Simulation summary

compound  space group  case  theory  remark  result
ordered Ga0.5Al0.5As0.5Sb0.5  Pmc21  -  PBEsol  -  transverse speed of sound in a polycrystal 2.660 km/s; elastic Debye temperature 298.5 K
RaSr2S3 (radium strontium sulfide)  P-3m1  -  HSE06  -  volume 30.1 Å³ per atom
monoclinic BaBiO3  C2/m  -1% equibiaxial strain in (001)  HSE12s  -  calculated smallest direct gap 2.232 eV; energy relative to the unstrained cell 1.938 meV/atom; mean in-plane stress, positive in tension -1.947 GPa
SrCaPb2TeSe2S  Pm  -  HSE06  -  density 5.979 g/cm³; mean distance to the nearest neighbour 3.000 Å; lattice constant a 7.581 Å; lattice constant b 4.371 Å; lattice constant c 7.637 Å; β of the conventional cell 109.3 °
Cu2S3SeSiZn  Cm  -  HSE06  -  calculated band gap 2.30 eV
Al2AsInP2  I-4m2  -  LDA  -  formation energy -0.43 eV per atom
zinc-blende Si0.5Ge0.5  -  +2.4% biaxial (110) strain at constant perpendicular cell length  r2SCAN  -  mean distance to the nearest neighbour 2.428 Å; shortest distance from Ge to its first shell of neighbours 2.428 Å; longest distance from Ge to its first shell of neighbours 2.450 Å
BiIn2Pt4SbTi4  I-4  uniaxial [110] strain of +1.5%  r2SCAN  doubtful  static dielectric constant 26.2